| Crystal | Symmetry | Case | experiment | Method | Remark | Result |
|---|---|---|---|---|---|---|
| WTiO<sub>4</sub> | Pmn2<sub>1</sub> | - | - | DFT (PBEsol) | - | density of states N(E) averaged over approximately E<sub>F</sub> ± 0.4 eV 0.429 states/eV per atom; G<sub>H</sub> 114.9 GPa; E<sub>VRH</sub> 298.1 GPa; Poisson's ratio (Voigt–Reuss–Hill average) 0.297; polycrystalline P-wave velocity 7.234 km/s; polycrystalline shear wave velocity 3.886 km/s |
| Sc<sub>3</sub>InAl<sub>2</sub>N<sub>6</sub> | P3m1 | neutral Vac<sub>N</sub> center (site 4 of 6), vs. pure elements, 48 atoms/cell | - | SevenNet-l3i5 (machine-learned potential) | - | energy of formation 1.8 eV |
| Ni<sub>3</sub>Ge<sub>2</sub> | P-6m2 | (11-20) facet, slab thickness = 5.8 Å | - | DFT (PBEsol) | - | density of states N(E) averaged over approximately E<sub>F</sub> ± 0.2 eV 0.617 states/eV per atom |
| Si<sub>2</sub>CO<sub>6</sub> | C2 | neutral Vac<sub>C</sub> center, vs. pure elements, 36 atoms/cell | - | PET-OMat-S (machine-learned potential) | - | energy of formation 9.6 eV |
| AuAlTe<sub>2</sub> | P3m1 | (11-20) facet, slab thickness = 6.6 Å | - | DFT-LDA | - | ionisation energy 5.2 eV |
| tetragonal barium peroxide | I4/mmm | (0 0 1) facet, slab thickness = 10.3 Å | - | DFT (PBEsol) | - | CBM depth below vacuum 2.3 eV |
| SnGeSeTe | R3m | - | - | rev-vdW-DF2 | - | CBM effective mass 0.28 m₀ |
| Bi4SeS4Te | Cm | - | - | PBE+D3(BJ) | - | CBM effective mass 0.19 m₀ |
| Sn3S2Se4 | - | sheet | - | DFT (PBE) | - | hole conductivity effective mass (directional harmonic mean) 0.413 m₀ |
| theta-TaN | P-6m2 | - | - | DFT (PBE) | - | density of states N(E) averaged over approximately E<sub>F</sub> ± 0.4 eV 0.053 states/eV per atom |
| NbW<sub>6</sub> | Fmmm | - | - | DFT (PBE) | - | calculated energy gap 0.0 eV |
| KBiS2 | R-3m | (11-20) surface, 8.2 Å film | - | DFT (PBEsol) | - | ionisation energy 4.5 eV |
| GaBAl<sub>6</sub>N<sub>8</sub> | F-43m | - | - | PBE+D3(BJ) | doubtful: it includes the strain energy of another functional's geometry | energy of mixing ΔE<sub>mix</sub> (reference states: GaAl<sub>3</sub>N<sub>4</sub> and BAl<sub>3</sub>N<sub>4</sub>, both in space group P-43m) 41.34 meV per atom |
| SnPtS<sub>4</sub> | Imma | - | - | DFT (PBEsol) | - | a 7.106 Å; lattice constant b 7.311 Å; cell parameter along the c axis 10.10 Å; calculated density 5.595 g/cc; mean nearest-neighbour distance 2.411 Å; shortest nearest-neighbor distance 2.381 Å |
| Ge<sub>3</sub>Sb<sub>6</sub>Se<sub>2</sub>STe<sub>9</sub> | - | 2D sheet | - | DFT (PBEsol) | - | E<sub>f</sub> -0.1 eV/atom |
| HfO<sub>2</sub> (hafnium oxide) | C2/m | (1 0 0) facet, slab thickness = 12.6 Å | HfO2 (phase not stated): electron affinity = 2.7 eV | r2SCAN meta-GGA | - | CBM depth below vacuum 1.8 eV |
| ordered TaSi<sub>0.5</sub>Ge<sub>0.5</sub> | Pmm2 | Ga<sub>Si</sub> center, 1 of 8 replaced | - | DFT (PBEsol) | - | density of states N(E) averaged over approximately E<sub>F</sub> ± 0.4 eV 0.375 states/eV per atom |
| ordered Cd<sub>0.6</sub>Zn<sub>0.4</sub>S<sub>0.8</sub>Se<sub>0.2</sub> | Cm | neutral Vac<sub>S</sub> center (site 2 of 4), vs. pure elements, 30 atoms/cell | - | DFT (PBE) | - | energy of formation 2.9 eV |
| ordered Zn<sub>0.25</sub>Cd<sub>0.75</sub>P<sub>2</sub> | C222 | - | - | PBE+D3 | - | V/N 21 A^3/atom |
| ordered ZnS<sub>0.5</sub>Se<sub>0.5</sub> | P3m1 | neutral Vac<sub>Se</sub> center (site 2 of 3), 36 atoms per supercell | - | HSE06@PBE | - | calculated largest eigenvalue gap in the neighborhood of the Fermi level 2.243 eV; calculated energy gap between occupied and unoccupied states 2.243 eV |
| ordered Ge<sub>0.5</sub>Si<sub>2.5</sub>N<sub>4</sub> | Pm | neutral Vac<sub>N</sub> center (site 8 of 8), vs. pure elements, 28 atoms/cell | - | MACE-MPA-0 (machine-learned potential) | - | energy of formation 4.9 eV |
| ThCd<sub>3</sub> | P6<sub>3</sub>/mmc | - | - | PET-MAD-S 1.6 (machine-learned potential) | - | V/N 25 A^3/atom |
| LiLaIn<sub>6</sub> | P4/mmm | neutral La<sub>Li</sub> center, 32 atoms per supercell | - | r2SCAN meta-GGA | - | density of states N(E) averaged over approximately E<sub>F</sub> ± 0.4 eV 0.459 states/eV per atom |
| TiTa2Si6 | C222 | (001) surface, 6.6 Å film | - | DFT (PBE) | - | work function φ 4.1 eV |